Calculated properties

[r²SCAN with HSE06 band edges] Ag3BiO3 in I41, interstitial Ag, in equilibrium with the phases into which the crystal would decompose (remark: further charges may be stable): formation energy (E_F = E_g/2) = 1.41 eV
[r²SCAN with HSE06 band edges] LiMg4Os2H13 in P63/mmc, no. 194, Li vacancy, in equilibrium with the host's decomposition products (remark: further charges may be stable): formation energy (E_F = E_g/2) = 1.56 eV
[r²SCAN with HSE06 band edges] CaB4S7 in Pmn21, no. 31, substitutional Cl on the S site, Wyckoff site 4b, x = 0.12, y = 0.33, z = 0.47, growth conditions minimizing the defect formation energy: formation energy (E_F = E_g/2) = 1.81 eV
[r²SCAN+rVV10 with HSE06 band edges] MgPSeS2 in C2/m, no. 12, substitutional Cl on the S site, Δμ at the growth limit of lowest defect ΔH_f: formation energy (E_F = E_g/2) = 1.52 eV